Zr3Pd4As4 (I-42m) | r2SCAN | unit-cell edge length a: 6.102 angstrom | c-axis lattice parameter: 11.98 angstrom | ρ_calc: 7.438 g/cc | ⟨dNN⟩: 2.613 angstrom | average distance from As to its 4 nearest neighbors: 2.626 angstrom
Mn2InC2 (Cmmm) | BEEF-vdW (remark: not the ground state) | formation energy per atom: 0.57 eV/atom
TiNiCo4 (F-43m), keeping the TiIrCo4 lattice | MACE-MPA-0 (machine-learned potential) | minimum optical phonon frequency ω_min at the Γ point (imaginary modes negative): 77.20 cm⁻¹
VPbO2 (R-3m), +1% uniaxial strain along [11-20] | SevenNet-l3i5 (machine-learned potential) | strain energy: 0.073 meV atom⁻¹ | stress along the uniaxial loading direction (positive for tension): 0.237 GPa
Al2AsSb (Pmm2) | PBEsol | harmonic average of the effective mass of holes over crystal directions: 0.289 mₑ | Hill-averaged shear modulus GH: 33.51 GPa | VRH Young's modulus: 85.05 GPa | Poisson's ratio from the Hill-averaged bulk and shear moduli: 0.269 | Vickers hardness (empirical model): 5.060 GPa
ordered LaGe0.5Si0.5 (Pmc21) | HSEsol+SOC | cell volume per atom: 25.6 Å^3/atom
AgNi2Co3 (P4/mmm) | WC | net magnetization: 1.09 μ_B/atom
Cd2TiSe2S2 (Fmm2) | HSE06 | cell volume per atom: 27.9 Å^3/atom
GdLaON (P2/m) | HSE06 | calculated band gap: 0.00 eV
Ti4CoAg (P4/mmm) | SevenNet-l3i5 (machine-learned potential) | cell volume per atom: 15.9 Å^3/atom
TiPdZnIn (F-43m) | PET-OMat-S (machine-learned potential) | cell volume per atom: 16.9 Å^3/atom
4H-metallic silver, uniaxial [11-20] strain of +1.2% | r²SCAN+D3(BJ) | DOS near EF (about ±0.2 eV): 0.262 states/eV per atom | average Fermi velocity: 14.24 10⁵ m/s | strain energy: 0.816 meV atom⁻¹ | stress along the uniaxial loading direction (positive for tension): 1.247 GPa
RbAg3TeSe (P3m1) | LDA | CBM effective mass: 0.62 mₑ
Co3CuAl2 (P4mm), biaxial ε∥ = -1.5%, (001) plane | LDA | DOS near EF (about ±0.2 eV): 0.758 states/eV per atom | spin polarization near EF: -35.52 % | maximum local spin moment: 1.227 μB
Sc2CF2 (R-3m), biaxial ε∥ = +1.5%, (0001) plane | HSE06+D3 | calculated Eg^dir: 2.508 eV | strain energy: 5.373 meV atom⁻¹ | mean in-plane stress (negative in compression): 4.539 GPa
GeSe2 (germanium(IV) selenide) (I-42d) | PBEsol | minimum optical phonon frequency ω_min at the Γ point (imaginary modes negative): 46.59 cm⁻¹ | average ε∞: 8.172 | orientationally averaged refractive index in the long-wavelength limit: 2.859 | optical anisotropy Δn (ne − no): 0.099; vs measured: GeSe2 (phase not stated): refractive index 2.83 (at 589 nm, middle principal value)
MgCd2ZnS4 (P3m1) | PET-MAD-S 1.6 (machine-learned potential) | Hill-averaged shear modulus GH: 19.21 GPa | VRH Young's modulus: 52.23 GPa | second-order elastic constant C11: 86.69 GPa | second-order elastic constant C12: 49.91 GPa | second-order elastic constant C13: 44.57 GPa | second-order elastic constant C33: 107.3 GPa
Sn7STe6 (R-3m) | PBEsol | Hill-averaged shear modulus GH: 29.38 GPa | VRH Young's modulus: 73.33 GPa | second-order elastic constant C11: 86.16 GPa | second-order elastic constant C12: 23.14 GPa | second-order elastic constant C13: 37.33 GPa | second-order elastic constant C33: 68.68 GPa
Ta2NbN3 (P-62c) | PBEsol+DMFT | largest screened d-shell local moment in the paramagnetic phase: 0.041 μB | max. instantaneous d moment: 1.569 μB | quasiparticle mass enhancement: 1.025
Ca6MgCd3In2 (I4mm), keeping the Ca6MgCd3Al2 lattice | HSE03 | calculated band gap: 0.00 eV
Ba4Hf3O10 (I4/mmm), at 8 GPa | r2SCAN | cell volume per atom: 14.7 Å^3/atom
CsNiH (Cmcm) | PBEsol | bulk modulus: 21 GPa
Al6BP7 (R3m) | optB86b-vdW (remark: doubtful: it includes the strain energy of another functional's geometry) | formation energy per atom: -0.50 eV/atom
Sr3Sc2O5S (P4/mmm), biaxial ε∥ = +0.75%, (001) plane | HSE06+BSE | n(589 nm) with excitonic effects: 2.269
PtNO2F6 (Cmmm), at 3 GPa | r²SCAN+D3(BJ) (remark: without LO-TO splitting) | maximum zone-center phonon frequency (no LO-TO splitting): 2453 cm⁻¹
Zr6Ti4AgAu (I4/mmm) | PET-MAD-S 1.6 (machine-learned potential) | bulk modulus: 92 GPa
Cd3HgZn2Te6 (P3m1) | HISS+SOC | minimum optical phonon frequency ω_min at the Γ point (imaginary modes negative): 19.90 cm⁻¹
Ba2LaNbO6 (I4/m) | MN12-SX | calculated Eg^dir: 4.883 eV
CuGePTe (R3m) | PET-OMAD-S (machine-learned potential) | Hill-averaged shear modulus GH: 14.60 GPa | VRH Young's modulus: 40.81 GPa | second-order elastic constant C11: 79.16 GPa | second-order elastic constant C12: 62.93 GPa | second-order elastic constant C13: 50.91 GPa | second-order elastic constant C33: 111.2 GPa
ZrVSn (I4/mmm) | optB86b-vdW | cell volume per atom: 19.4 Å^3/atom
SrNiCuZn (R3m) | HSE06 | DOS near EF (about ±0.2 eV): 0.366 states/eV per atom | average Fermi velocity: 6.348 10⁵ m/s
La4SiSeS2 (P2/m) | PET-OMat-S (machine-learned potential) | cell volume per atom: 27.5 Å^3/atom